Simulation summary

Formula & System & Functional & Remark & E_vac − E_VBM [eV] \\
\hline
WSeTe & two-dimensional structure & DFT-LDA & doubtful & 5.56 \\
In₃SbSe₆ & two-dimensional structure, lattice fixed to that of Bi₃SbSe₆ & DFT-LDA & doubtful & 5.89 \\
PbO & two-dimensional structure & DFT (PBE) & - & 4.52 \\
GeSSe & two-dimensional structure, lattice fixed to that of PtSSe & DFT-LDA & doubtful & 6.55 \\
Mo₂S₃Se & two-dimensional structure & PBE0@PBE & doubtful & 6.46 \\
GeBrI & two-dimensional structure & DFT (PBEsol) & doubtful & 6.29 \\
PbFI & sheet, -0.75% biaxial strain in its plane & HSE06 hybrid DFT & - & 7.17 \\
WMoS₂Se₂ & two-dimensional structure & DFT (PBE) & - & 5.47 \\
CdF₂ & two-dimensional structure & PBEsol+D3 & - & 8.81 \\
WMoS₄ & two-dimensional structure, both in-plane lattice constants changed by +0.5% & DFT (PBEsol) & - & 5.82 \\
Sn3GeS8 & sheet & PBEsol+D3(BJ) & - & 6.52 \\
ZrSSe & two-dimensional structure, lattice fixed to that of SnSSe & HSE06@PBE & doubtful & 6.38 \\
HfSn3Se6S2 & sheet & DFT (PBEsol) & - & 6.07 \\
CaHgCl4 & sheet & DFT (PBE) & - & 7.76 \\
TiSnS₄ & two-dimensional structure, both in-plane lattice constants changed by +1% & HSE06 hybrid DFT & - & 7.07 \\
W3S4Se2 & sheet, +2.4% biaxial strain in its plane & DFT-LDA & doubtful & 5.40 \\
GaS & two-dimensional structure & DFT (PBE) & - & 6.22 \\
SnBrI & two-dimensional structure & PBE+D3(BJ) & doubtful & 6.02 \\
PbCdBr₄ & two-dimensional structure & DFT (PBE) & - & 6.78 \\
HfSSe & two-dimensional structure, uniaxial Δa/a_0 = -0.8%, with a the shortest lattice vector & HSE06 hybrid DFT & - & 6.14 \\
GeSnSe₄ & two-dimensional structure, both in-plane lattice constants changed by +3.2% & DFT-LDA & - & 6.31 \\
WMoTe4 & sheet, +6% uniaxial strain along a shortest lattice vector & vdW-DF-cx & - & 5.02 \\
MoSSe & two-dimensional structure, both in-plane lattice constants changed by +1.5% & HSE06@PBE & - & 5.74 \\
HfTiS₆ & two-dimensional structure, both in-plane lattice constants changed by -1% & r2SCAN meta-GGA & doubtful & 5.94 \\
Sn2SSe & sheet & DFT (PBEsol) & - & 4.34 \\
TiSn₂S₃Se₃ & two-dimensional structure & r2SCAN meta-GGA & doubtful & 6.38 \\
SnSSe & sheet, -0.8% biaxial strain in its plane & r²SCAN+rVV10 & doubtful & 6.49 \\
Hf2SSe3 & sheet & DFT (PBEsol) & - & 5.71 \\
PtS₂ & two-dimensional structure & DFT-LDA & - & 6.52 \\
Zr₄S₅Se₃ & two-dimensional structure, both in-plane lattice constants changed by +0.8% & DFT-LDA & - & 6.17 \\
CoCl₂ & two-dimensional structure, both in-plane lattice constants changed by +2.4% & r2SCAN meta-GGA & - & 7.06 \\
In₃GaSe₄ & two-dimensional structure & DFT (PBEsol) & doubtful & 6.02 \\